DFT results

1. Ru_2 cluster on α-cristobalite SiO2(101) functionalized with F at 4.9 per nm², most stable of the structures adsorbed flat: r2SCAN+rVV10 shortest Ru-Ru distance in the cluster 2.10 Å, nearest-neighbour distance to surface F 2.75 Å, net atomic charge summed over the cluster, Bader method 0.13 e, net spin magnetization of the cluster by Hirshfeld partitioning 4.0 μB, cluster–substrate binding energy excluding the relaxation of the detached cluster (positive = bound) 0.49 eV
2. gas-phase reaction TeMeCl → TeMe + Cl: PBE0-D3(BJ) initial-state Te-Cl bond length for the ligand that is lost 2.338 Å, total Mayer-Wiberg bond order to the leaving ligand 0.88, relaxed force constant of the breaking bond 232 N/m, Σq_Bader over the atoms of the leaving ligand, reactant state -0.48 e, electronic dissociation energy to unrelaxed fragments 291 kJ/mol
3. TiN(111), with a full layer of F in the places of the next N, surface N atom (bonded to 6 Ti; 2.3 Å below the surface's top heavy atom; one of 12 alike): r2SCAN+rVV10 (remark: an idealized termination) minimum N–Ti bond length 2.04 Å, distance from N to its farthest bonded Ti neighbor 2.11 Å
4. beta-Si3N4, Mn on the Si site, net spin moment: 3 μB for charge 0, 4 μB for charge -1: DD-r2SCAN (0/-1) thermodynamic transition level above the valence band edge 1.78 eV, (0/-1) thermodynamic transition level below the conduction band edge 5.18 eV